Calculated properties

Formula, Space group, Theory, Bulk modulus [GPa]
AlInS₂, C2/m, r2SCAN+rVV10, 25
ScNiP, Pnma, DFT-r2SCAN, 158